First-principles data

At the ωB97X-D3(BJ) level, gaseous IrCp(vtms)(CO)⁺ (doublet, cation of: carbonyl(cyclopentadienyl)(vinyltrimethylsilane)iridium) shows a Hirshfeld spin population on the vinyltrimethylsilane ligand of 0.18 and a spin population (Hirshfeld) of coordinated CO of 0.08.